Simulation summary

PBE0-D3(BJ)//ωB97X-D3(BJ) gives gaseous Et2S2 (name: diethyl disulfide) (remark: this method's mean absolute error is over its lab check's limit) an adiabatic electron affinity E_ea of 0.20 eV.

transition-state theory on r2SCAN+rVV10 gives the reaction SiH3CH3(g) → SiH2CH3* + H* (dissociative adsorption) at the two atoms of one dimer (bare Ge and bare Ge) on otherwise Cl-terminated Ge(001)-(2×1) (lateral cell area of 2.56 nm²) (remark: this method missed its lab check on barriers) a log10 of the number of barrier crossings per second per free site from the gas at 1 Torr, 300 °C of 2.8, a log10 of the number of barrier crossings per second per free site from the gas at 1 Torr, 400 °C of 2.7, a log10 of the number of barrier crossings per second per free site from the gas at 1 Torr, 500 °C of 2.6, a log10(k/s⁻¹) from the adsorbed state at 300 °C of 6.2, a log10(k/s⁻¹) from the adsorbed state at 400 °C of 7.2 and a log10(k/s⁻¹) from the adsorbed state at 500 °C of 7.9.

PBE0-D3(BJ)//ωB97X-D3(BJ) gives the gas-phase dissociative ionization e⁻ + SnMe2(SiH3) → SnMe2⁺ + SiH3 + 2 e⁻ (remark: not checked against measurements) a thermodynamic energy threshold E_thr at 0 K of 9.26 eV.

r2SCAN+rVV10//rev-vdW-DF2 gives the elementary step CH3NC(CH3)NCH2* → CH3CNCH2* + CH3N* on NiSi(111) with mixed Ni/Si termination (remark: not checked against measurements) a Δ_rE for separately adsorbed species of -0.37 eV.